Calculated properties

According to rev-vdW-DF2, Sn2MoTe6 (space group C2/m) has a D(E) averaged from about 0.2 eV below to about 0.2 eV above EF of 0.626 states/eV per atom. According to WC, Sb (space group Pm-3m) (at 3 GPa) has a D(E) averaged from about 0.2 eV below to about 0.2 eV above EF of 0.478 states/eV per atom and an average vF of 16.04 10⁵ m/s. According to GGA-PBE, PbSnV2H2 (space group Pmm2) has a D(E) averaged from about 0.2 eV below to about 0.2 eV above EF of 0.672 states/eV per atom, a spin polarisation near the Fermi level of 56.87 % and a largest atomic spin magnetic moment of 2.172 Bohr magnetons. At the DFT-LDA level, rock-salt SnAs (space group Fm-3m) shows a D(E) averaged from about 0.2 eV below to about 0.2 eV above EF of 0.312 states/eV per atom and an average vF of 15.05 10⁵ m/s.